DFT results

Q: What does HSE06 give for cubic CaYAgIn (F-43m)?
A: The density of states within about 0.2 eV of the Fermi level is 0.421 states/eV per atom and the mean Fermi velocity is 6.854 10⁵ m/s.

Task: estimate the HISS result for orthorhombic Mo2Sn3Sb (Fmm2).
Answer: density of states within about 0.2 eV of the Fermi level 0.283 states/eV per atom

Task: estimate the TASK result for Re3S3Se2Te (P3m1).
Answer: density of states within about 0.2 eV of the Fermi level 0.510 states/eV per atom, spin polarisation near the Fermi level 80.95 % and largest spin moment on one atom 1.068 μB

Task: estimate the WC result for tetragonal Co2NiCdN (P4/mmm).
Answer: density of states within about 0.2 eV of the Fermi level 0.977 states/eV per atom, spin polarisation near the Fermi level -50.16 % and largest spin moment on one atom 0.985 μB

Q: What does r2SCAN give for orthorhombic InBPSb (Pmm2)?
A: The density of states within about 0.2 eV of the Fermi level is 0.215 states/eV per atom.

Q: What does r2SCAN give for tetragonal Pd5Au (P4/mmm) (remark: doubtful)?
A: The density of states within about 0.2 eV of the Fermi level is 1.639 states/eV per atom.

Task: estimate the LDA result for CdMoN2 (P63/mmc).
Answer: density of states within about 0.2 eV of the Fermi level 0.132 states/eV per atom

Task: estimate the PBEsol result for rhombohedral Y2In2S (R-3m) (ε_biax = +2% in the (0001) plane, all other strains zero).
Answer: density of states within about 0.2 eV of the Fermi level 0.632 states/eV per atom, energy relative to the unstrained cell 7.332 meV/atom and mean in-plane stress, positive in tension 2.184 GPa